Simulation summary

| crystal | symmetry | system | method | remark | static dielectric constant | measured |
|---|---|---|---|---|---|---|
| barium aluminum niobate | Fm-3m, #225 | uniaxially strained by +2% along [111] | r2SCAN | - | 32 | - |
| La2SSeH2 | P-3m1, #164 | - | PBEsol | - | 15 | - |
| Cd3Al3Sb2AsSe3 | Cm, #8 | - | PBEsol | doubtful | 12 | - |
| CaCdOS | P63mc, #186 | using the CaCdOSe cell parameters | PBEsol | - | 14 | - |
| Cs2HgGeSe4 | I-42m, #121 | - | r2SCAN | - | 10 | - |
| Li2PbSe3 | Imm2, #44 | - | PBEsol | doubtful | 13 | - |
| Sc3InO6 | R-3, #148 | - | r2SCAN | - | 14 | - |
| NaBa4CuC2O10 | I-42m, #121 | - | r2SCAN | - | 13 | - |
| Zn3PI3 | Pm, #6 | uniaxially strained by -3.6% along [100] | r2SCAN+D4 | - | 9 | - |
| zinc(II) oxide | F-43m, #216 | - | r2SCAN | doubtful: two programs disagree under PBEsol | 9 | ZnO (P63mc): static permittivity = 9 (300 K, bulk material) |
| MgCd2Be2Te5 | I-4m2 | +1.12% shear strain between [001] and [110] | r2SCAN | - | 9 | - |
| SrCaBi2O6 | R3, #146 | - | r2SCAN+D3(BJ)-ATM | - | 21 | - |
| CdInAlSe4 | I-4, #82 | - | PBEsol | - | 10 | - |
| orthorhombic perovskite yttrium indium oxide | - | - | PBEsol | - | 37 | YInO3 (hexagonal, P63cm): static permittivity = 10 (298 K, impedance analysis) |
| Na2ZnHfSeS3 | Cm, #8 | - | PBEsol | - | 8 | - |
| InGa3S4 | Pm | - | PBEsol | - | 15 | - |
| Sr2ScSbO6 | Fm-3m, #225 | - | r2SCAN | - | 33 | Sr2ScSbO6 (tetragonal): static permittivity = 12.5 (at 1 MHz) |
| Sr2Ag2AsPO8 | Amm2, #38 | +2% strain along [010], no Poisson relaxation | r2SCAN | - | 10 | - |
| MgSc2SiO6 | R3 | - | r2SCAN | - | 14 | - |
| LaBiAl2O6 | R3, #146 | +1% (0001) biaxial strain | PBEsol | - | 50 | - |
| CsYMgSe3 | Cmcm | - | PBEsol | - | 12 | - |
| MoSnO4 | P213, #198 | - | r2SCAN | - | 16 | - |
| AgGaSiSe4 | I-4, #82 | using the AgInSiSe4 cell parameters | PBEsol | - | 11 | - |
| BaTlSb | Cmc21 | - | r2SCAN | - | 17 | - |
| ordered MgS0.75Te0.25 | R3m, #160 | - | PBEsol | doubtful | 7 | - |
| barium telluride | Pm-3m, #221 | -0.5% (001) biaxial strain | PBEsol | doubtful | 28 | - |
| Rb2Ga2SeTe3 | C2 | - | r2SCAN | - | 10 | - |
| InGaAl2N4 | Pmm2, #25 | - | r2SCAN | - | 10 | - |
| Li2TlAlSe4 | I-4, #82 | -1% (001) biaxial strain | r2SCAN | - | 10 | - |
| CsIrS2 | R3m, #160 | - | PBEsol | - | 12 | - |
| In2AlGa3As6 | P1, #1 | using the In2AlGa3P6 cell parameters | r2SCAN | - | 12 | - |
| CaBiSbTiO6 | R3, #146 | - | PBEsol | doubtful: two programs disagree under PBEsol | 44 | - |